DFT results

Hg6Se4TeS (Cm) | vdW-DF-C09 | energy relative to the composition-weighted average of Hg3Se2Te and Hg3Se2S in their P3m1 forms -1.097 meV/atom